Calculated properties

GLLB-SC run on alpha-NaAlO2 finished: me* = 0.45 mₑ
DFT (PBEsol) run on CdZnSc4O8 (space group F-43m) finished: me* = 0.38 mₑ